{"formula": "Si diffusion via the O–Si⁴⁺–O path around site 40 in a-SiO2 model A (∠Si–O–Si = 128°, 128°)", "xc": "hybrid DFT (HSE06)", "energy of formation relative to the atom in the silicon crystal [eV]": 5.06, "ΔE of the hop [eV]": -2.33, "migration energy [eV]": 1.41}